First-principles data

CuNa$_{2}$SbCl$_{6}$ (R3, No. 146)
functional: r2SCAN+rVV10
density: 2.98 g cm⁻³
decomposition energy (negative if stable): 40 meV per atom
atomization energy per atom: 3.09 eV atom⁻¹

AgI$_{3}$ (Immm, No. 71)
functional: r2SCAN+rVV10
density: 5.76 g cm⁻³
atomization energy per atom: 1.99 eV atom⁻¹

hafnium tin carbide MAX phase (P6$_{3}$/mmc, No. 194)
functional: r²SCAN
density: 11.69 g cm⁻³
decomposition energy (negative if stable): -24 meV per atom
atomization energy per atom: 6.73 eV atom⁻¹
DOS at the Fermi level: 0.37 per eV per atom
expt.: density = 11.8 g/cm³

Tl4GeS4 (Cc)
functional: r2SCAN+rVV10
density: 6.88 g cm⁻³
decomposition energy (negative if stable): -25 meV per atom
atomization energy per atom: 3.36 eV atom⁻¹
expt.: Tl4GeS4 (monoclinic): density = 6.83 g/cm³ (X-ray density)

TlMg$_{3}$Sr (P4/nmm, No. 129)
functional: r²SCAN
density: 4.41 g cm⁻³
decomposition energy (negative if stable): 0 meV per atom
atomization energy per atom: 2.04 eV atom⁻¹
DOS at the Fermi level: 0.28 per eV per atom

AuBiS$_{2}$ (Fd-3m, No. 227)
functional: r2SCAN+D4
density: 9.05 g cm⁻³
decomposition energy (negative if stable): 216 meV per atom

SrPd2Be2 (I4/mmm)
functional: r²SCAN
density: 6.19 g cm⁻³
atomization energy per atom: 3.90 eV atom⁻¹
DOS at the Fermi level: 0.271 per eV per atom

Rh$_{3}$LuH$_{4}$ (Pm-3m, No. 221)
functional: GGA-PBE
density: 11.14 g cm⁻³
decomposition energy (negative if stable): -18 meV per atom
atomization energy per atom: 4.11 eV atom⁻¹
DOS at the Fermi level: 0.37 per eV per atom

Ga$_{7}$Zn$_{2}$P$_{9}$ (Imm2, No. 44)
functional: r²SCAN
density: 4.12 g cm⁻³
decomposition energy (negative if stable): 72 meV per atom
atomization energy per atom: 3.36 eV atom⁻¹
DOS at the Fermi level: 0.29 per eV per atom

Rh$_{2}$NaP$_{2}$ (I4/mmm, No. 139)
functional: r²SCAN
density: 5.45 g cm⁻³
decomposition energy (negative if stable): 26 meV per atom
atomization energy per atom: 4.50 eV atom⁻¹
DOS at the Fermi level: 0.28 per eV per atom

Li6Pt7Al16 (Fm-3m)
functional: GGA-PBEsol
density: 6.77 g cm⁻³
DOS at the Fermi level: 0.20 per eV per atom

Cs3MgI4Br (I4/mcm)
functional: r2SCAN+rVV10
density: 4.16 g cm⁻³
atomization energy per atom: 2.94 eV atom⁻¹

Sr$_{3}$KSiCl$_{3}$ (Pm-3m, No. 221)
functional: r2SCAN+rVV10
density: 3.02 g cm⁻³
decomposition energy (negative if stable): 5 meV per atom
atomization energy per atom: 3.79 eV atom⁻¹

In$_{2}$AuNa (Cmcm, No. 63)
functional: r2SCAN+rVV10
density: 8.23 g cm⁻³
decomposition energy (negative if stable): -46 meV per atom
atomization energy per atom: 2.92 eV atom⁻¹
DOS at the Fermi level: 0.30 per eV per atom

La2RuAl (Fm-3m)
functional: GGA-PBEsol
density: 7.09 g cm⁻³
DOS at the Fermi level: 0.55 per eV per atom

In3AsTe3 (R3m)
functional: r2SCAN+rVV10
density: 5.68 g cm⁻³
decomposition energy (negative if stable): 6 meV per atom
atomization energy per atom: 3.04 eV atom⁻¹